Calculated properties

Calculations on Fe1 Mn1 O6 Y2 in P21/c, no. 14 with r²SCAN+U yield a net magnetization per magnetic atom after relaxation of the spin directions of 0.00 μ_B.